Simulation summary

trigonal NiPtBi2 (space group P-3m1)
functional: r2SCAN-L
calculated energy gap: 0.0 eV

Fr2TlInBr6 (space group Fm-3m)
functional: DFT-r2SCAN
average high-frequency dielectric constant: 3.670
orientationally averaged refractive index in the long-wavelength limit: 1.916
birefringence (ne − no): 0.000

rhombohedral ZrSn3S8 (space group R-3m)
functional: r2SCAN+rVV10
harmonic average of the effective mass of holes over crystal directions: 0.989 m₀

pyrophyllite dehydroxylate (Al2Si4O11), +1.5% biaxial strain in the (001) plane
functional: HSE06+D3(BJ)
calculated min. direct gap: 6.085 eV
ΔE vs. the undeformed cell: 5.385 meV/atom
mean biaxial stress (tension positive): 4.652 GPa

Ni3In (space group P63/mmc), +4.5% biaxial strain in the (11-20) plane, other dimensions held
functional: DFT-PBEsol
total magnetic moment per atom: 0.2 Bohr magnetons per atom

orthorhombic SrYAuS3 (space group Cmcm)
functional: DFT-HSE06
ΔEf: -1.7 eV/atom

tetragonal HfSi3C4 (space group P-4m2)
functional: DD-RSH-CAM
calculated energy gap: 1.5 eV

TlInS (space group P3m1)
functional: DFT (LDA)
calculated energy gap: 0.0 eV

trigonal AgNaCu2Se2 (space group P-3m1)
functional: DFT-r2SCAN
DOS near EF (about ±0.2 eV): 0.038 states/eV per atom

monoclinic ordered HgS0.25Te0.75 (space group C2/m), on the lattice of Sn4STe3
functional: DFT-HSE06
DOS near EF (about ±0.2 eV): 0.284 states/eV per atom

cubic NbCo4Al (space group F-43m), +1.5% uniaxial strain along [001], other dimensions held
functional: DFT-r2SCAN
DOS near EF (about ±0.2 eV): 1.188 states/eV per atom
ΔE vs. the undeformed cell: 2.853 meV/atom
uniaxial stress σ (positive in tension): 4.967 GPa

orthorhombic Rb2AuAs (space group Cmcm)
functional: DFT-PBEsol
harmonic average of the effective mass of holes over crystal directions: 1.220 m₀
Voigt–Reuss–Hill shear modulus: 8.37 GPa
Hill-averaged Young's modulus: 22.03 GPa
ν_VRH: 0.316
polycrystalline longitudinal sound velocity: 2.320 km/s

rhombohedral Zr2BTe (space group R-3m)
functional: PET-OMat-S (machine-learned potential)
volume per atom: 19 Å³/atom

RbTlBa2Cl6 (space group R3)
functional: DFT-PBEsol
electron effective mass: 1.21 m₀

orthorhombic ordered Ga0.6Al0.4P0.6Sb0.4 (space group Imm2), -1% biaxial strain in the (001) plane
functional: DFT-HSE06
calculated min. direct gap: 1.009 eV

Mg3TiRh4 (space group P4/mmm)
functional: r2SCAN+rVV10
DOS near EF (about ±0.2 eV): 0.362 states/eV per atom

trigonal GaAl2P3 (space group P3m1)
functional: DFT-HSE06
calculated energy gap: 2.3 eV

Li6OSI2 (space group Fm-3m)
functional: MACE-MPA-0 (machine-learned potential)
ΔEf: -1.5 eV/atom

rhombohedral ScBiS3 (space group R3c), +1.6% uniaxial strain along [1-100], other dimensions held
functional: DFT-r2SCAN
calculated min. direct gap: 1.944 eV

tetragonal ordered Mg0.5Zn0.5S (space group P-4m2), -1% biaxial strain in the (001) plane
functional: DFT-PBEsol
calculated energy gap: 2.6 eV

trigonal MgCd2SSe2 (space group P3m1)
functional: MVS
electron effective mass: 0.26 m₀

rhombohedral elemental rhodium (space group R-3m)
functional: DFT-r2SCAN
electron-phonon resistivity at 300 K: 10 μΩ·cm
observed: Rh (Fm-3m): resistivity 4.55 μΩ cm (273 K, electrical conductivity)

YScCu2 (space group Fm-3m)
functional: PET-OMat-S (machine-learned potential)
Voigt–Reuss–Hill shear modulus: 27.61 GPa
Hill-averaged Young's modulus: 73.88 GPa
C11: 111.3 GPa
C12: 58.38 GPa
C44: 28.40 GPa
ν_VRH: 0.338

LaPdGe2Si (space group I4mm), -2% biaxial strain in the (100) plane
functional: DFT-r2SCAN
remark: without LO-TO splitting
top zone-centre optical mode: 345 cm^-1